{"formula": "Si2S3", "sg": "R-3", "xc": "optB86b-vdW", "exfoliation energy [meV/Å²]": 19.1}